DFT results

MgZn6Se6Te (#160) by GGA-PBEsol => volume 23.6 Å³/atom
LuCoIn5 (#123) by vdW-DF-C09 => formation enthalpy -0.20 eV atom⁻¹
NbRh (#123), +3.6% shear, axes [100] and [001] by HISS => lowest optical phonon frequency at Γ (imaginary shown as negative) 157.4 cm-1
LiLu2RuO6 (#14), uniaxial [010] strain of -0.8% by HSE06 hybrid DFT => volume 10.9 Å³/atom
CsInMo2O8 (#164) by HSE06 hybrid DFT => lowest optical phonon frequency at Γ (imaginary shown as negative) 16.01 cm-1
GaBr (#12) by HSE06+D3(BJ) => calculated minimum direct energy gap 1.473 eV
Sb5AsP6 (P31m) by r²SCAN+D3(BJ) => calculated VBM–CBM gap 0.00 eV
RbKAuP (Ama2) by HSE06 hybrid DFT (remark: doubtful: it includes the strain energy of another functional's geometry) => formation enthalpy -0.49 eV atom⁻¹
LuSc3O6 (#146) by GGA-PBEsol => mean electronic dielectric constant ε∞ 4.708, direction-averaged n(0) 2.170, extraordinary minus ordinary refractive index -0.077
WCu (#194) by PET-MAD-S 1.6 (machine-learned potential) => volume 14.9 Å³/atom
NaPSe2 (R-3m), on the lattice of NaAsSe2 by HSE06 hybrid DFT => calculated VBM–CBM gap 0.75 eV
CoPt3Si8 (Pm-3m) by SCAN (remark: doubtful: it includes the strain energy of another functional's geometry) => mixing energy relative to CoSi2 and PtSi2 in the Fm-3m structure -10.51 meV/atom